First-principles data

[DFT-PBEsol] NbNi3 (I4/mmm), in the NbGa3 lattice: mean distance to the nearest neighbour = 2.667 Å, mean distance from the Ni site to its 12 nearest neighbours = 2.805 Å
[DFT-PBEsol] HfB2 (P6/mmm), in the TiB2 lattice: mean distance to the nearest neighbour = 1.948 Å, mean distance from the Hf site to its 12 nearest neighbours = 2.360 Å
[DFT-PBEsol] LiRhO2 (R-3m), in the LiCoO2 lattice: mean distance to the nearest neighbour = 1.986 Å, mean distance from the Rh site to its 6 nearest neighbours = 2.001 Å
[DFT-PBEsol] CdGeP2 (I-42d), on the lattice of ZnGeP2: mean distance to the nearest neighbour = 2.298 Å, mean distance from the Cd site to its 4 nearest neighbours = 2.432 Å
[DFT-PBEsol] Li2S (Fm-3m), on the lattice of Li2Se: mean distance to the nearest neighbour = 2.575 Å, mean distance from the S site to its 8 nearest neighbours = 2.575 Å
[DFT-PBEsol] cubic BP, shear strain of +2.25% between the [110] and [001] directions: mean distance to the nearest neighbour = 1.945 Å, shortest distance from B to its first shell of neighbours = 1.945 Å, longest distance from B to its first shell of neighbours = 1.971 Å
[rev-vdW-DF2] bulk Janus 2H-MoSSe, (0001)-plane biaxial strain: +2%, cell clamped out of plane: mean distance to the nearest neighbour = 2.471 Å, shortest distance from Se to its first shell of neighbours = 2.549 Å, longest distance from Se to its first shell of neighbours = 2.549 Å
[DFT-PBEsol] Cu2Al3 (P-3m1), +2% biaxial strain in the (0001) plane, other dimensions held: mean distance to the nearest neighbour = 2.470 Å, shortest distance from Al to its first shell of neighbours = 2.453 Å, longest distance from Al to its first shell of neighbours = 2.982 Å
[DFT-PBEsol] GaP (F-43m), in the GaAs lattice: mean distance to the nearest neighbour = 2.451 Å, mean distance from the P site to its 4 nearest neighbours = 2.451 Å
[DFT-r2SCAN] W2Si3 (I4/mmm), in the W2Al3 lattice: mean distance to the nearest neighbour = 2.692 Å, mean distance from the Si site to its 10 nearest neighbours = 2.733 Å
[DFT-r2SCAN] NaN3 (R-3m), +3% uniaxial strain along [0001], other dimensions held: mean distance to the nearest neighbour = 1.516 Å, shortest distance from Na to its first shell of neighbours = 2.524 Å, longest distance from Na to its first shell of neighbours = 2.524 Å
[DFT-PBEsol] PdZnF6 (R-3), in the PdCdF6 lattice: mean distance to the nearest neighbour = 1.949 Å, mean distance from the Zn site to its 6 nearest neighbours = 2.042 Å
[DFT-PBEsol] Al2Mo (I4/mcm), in the Al2Cu lattice: mean distance to the nearest neighbour = 2.510 Å, mean distance from the Mo site to its 10 nearest neighbours = 2.529 Å
[DFT-PBEsol] GaB2N2P (I-4m2), (001)-plane biaxial strain: +3.6%, cell clamped out of plane: mean distance to the nearest neighbour = 1.822 Å, shortest distance from P to its first shell of neighbours = 1.944 Å, longest distance from P to its first shell of neighbours = 1.944 Å
[DFT-PBEsol] Ga2AlAs3 (I-4m2), +2.25% axial strain along [100] at fixed cross-section: mean distance to the nearest neighbour = 2.473 Å, shortest distance from Al to its first shell of neighbours = 2.469 Å, longest distance from Al to its first shell of neighbours = 2.486 Å
[DFT-PBEsol] AuCu (P4/mmm), in the NiCu lattice: mean distance to the nearest neighbour = 2.465 Å, mean distance from the Au site to its 12 nearest neighbours = 2.479 Å